First-principles data

PW91 predicts that Co3Cu (111) in Pm-3m (6.1 Å thick film) has a net magnetic moment of 1.31 μB/atom.
PET-OMAD-S (machine-learned potential) predicts that CuGaSSe in Cc has a formation energy of -0.53 eV/atom.
GGA-PBEsol predicts that LiGe2N3 (110) in Cmc2_1 (9.6 Å thick film) has a surface energy of 1.45 J/m2.
r²SCAN gives a Ni(Pd) center (site 2 of 3) in Y3Pd4 in R-3 (1-in-16 replacement) a substitution energy of 1.24 eV.
RPBE+D3 gives ordered Ge0.5Si2.5N4 in Pm a computed widest gap near the Fermi level of 4.224 eV and a computed gap between filled and empty levels of 4.224 eV.
HSE06@PBE predicts that ordered KCl0.5Br0.5 (10-10) in R-3m (3.8 Å thick film) has a computed band gap of 4.44 eV.
EAM (force field) gives hcp Ru (11-20) (5.4 Å thick film) a surface energy of 3.16 J/m2.
PBE+D3(BJ) predicts that CuPt-ordered Ga0.5Al0.5As (11-20) in R3m (8.1 Å thick film) has an ionization energy of 5.15 eV.
SCAN predicts that a 2D slab of SnPt2S3Se3 in Cm (layer count 1) (remark: doubtful) has an electron affinity of 4.47 eV.
GGA-PBEsol gives ordered Sn0.5Ge0.5N (010) in Ima2 (7.7 Å thick film) an ionization energy of 4.74 eV.
GGA-PBEsol gives a Pt(Ru) center (site 4 of 7) in Ru5Rh in Pmm2 (5% Pt-doped) a density of states within about 0.4 eV of the Fermi level of 0.930 states/eV per atom.
GGA-PBEsol gives FeB-type HfSi (001) (5.2 Å thick film) a work function of 4.37 eV.
GFN1-xTB (tight binding) gives a neutral V(Si) center (next to 4 Ge) in Ge5Si2C in P3m1 (-0.5% biaxial strain in the (0001) plane of the ordered structure, 32-atom supercell) a density of states within about 0.4 eV of the Fermi level of 0.240 states/eV per atom.
r²SCAN predicts that the (100) surface of SnGeO4 in Pmn21 (9.3 Å film) (remark: doubtful: it includes the strain energy of another functional's geometry) has a surface energy of 1.96 J/m2.
LDA predicts that a neutral Se(Sb) center in Sb3AsSe3 in R3m (28-atom supercell) has a computed widest gap near the Fermi level of 0.646 eV and a computed gap between filled and empty levels of 0.000 eV.
LDA predicts that a 2D slab of Cr3AlO4Cl4 in Amm2 (2L) has a largest spin moment on one atom of 3.052 μB.
GGA-PBE gives a Nb(W) center in ordered W0.5Mo0.5O3 in P4cc (1-in-4 replacement) a lattice constant a of 5.349 Å, a lattice constant c of 8.184 Å, a mean distance from the doped site to its 5 nearest neighbours of 1.940 Å and a change in volume per atom of 3.162 %.
PET-OMAD-S (machine-learned potential) gives LaRu3SiGe in P6_3/mmc (remark: doubtful: the cell and its end members may not have kept one structure) an energy of mixing from LaRu3Ge2 and LaRu3Si2 in the P6/mmm structure of 8.006 meV/atom.
LDA gives Sc2AlIn3N6 in C2/m a volume of 11.1 Å³/atom.
LDA gives WP (11-20) in P-6m2 (6.4 Å thick film) a work function of 4.89 eV.
LDA gives alpha-Fe a density of states within about 0.2 eV of the Fermi level of 0.992 states/eV per atom, a mean Fermi velocity of 4.131 10⁵ m/s, a spin polarisation near the Fermi level of 40.71 % and a largest spin moment on one atom of 2.056 μB. Measurements on it find an ordered moment of 2.18 μB (for Fe, spin moment, 3d plus 4s, neutron diffraction).
PET-MAD-S 1.6 (machine-learned potential) predicts that rock-salt SnTe (001) (18.9 Å thick film) has a surface energy of 0.17 J/m2.
GGA-PBEsol predicts that Hf4TiN5 in I4/mmm has a lattice constant a of 3.151 Å and a lattice constant c of 22.28 Å.
SevenNet-0 (machine-learned potential) predicts that MoCrC2 in P-3m1 has an elastic constant C44 of 110.6 GPa, a Poisson's ratio (Hill average) of 0.343, a longitudinal speed of sound in a polycrystal of 7.165 km/s, a transverse speed of sound in a polycrystal of 3.507 km/s and an elastic Debye temperature of 550.1 K.
PET-OMat-S (machine-learned potential) predicts that TiNbSiGe in Cm has a lowest optical phonon at the zone centre (negative if imaginary) of 77.77 cm⁻¹.
GGA-PBE predicts that the (100) surface of TiNbP2 in Imm2 (9.9 Å film) has a density of states within about 0.2 eV of the Fermi level of 0.828 states/eV per atom.
GGA-PBEsol predicts that CaCdMo2O8 in I-4 has a computed widest gap near the Fermi level of 2.596 eV and a computed gap between filled and empty levels of 2.596 eV.
LDA gives In5GaP6 in Pm a volume of 23.9 Å³/atom.
PET-OMat-S (machine-learned potential) predicts that a neutral V(Se) center in ordered PbSe0.5Te0.5 in R-3m (32-atom cell, chemical potentials of the pure elements) has a formation energy of 2.15 eV.
r²SCAN predicts that SnGeSi6O16 in C2/m (remark: doubtful: it includes the strain energy of another functional's geometry) has a formation energy of -2.59 eV/atom.
GGA-PBE gives P2-type NaCoO2 (11-20) (4.4 Å thick film) a mean distance to the nearest neighbour of 1.950 Å, a distance between the film's outermost nuclei of 3.624 Å and a shortest distance between two atoms of 1.804 Å.
PET-MAD-S 1.6 (machine-learned potential) predicts that CsBrF6 in R-3 has a formation energy of -1.64 eV/atom.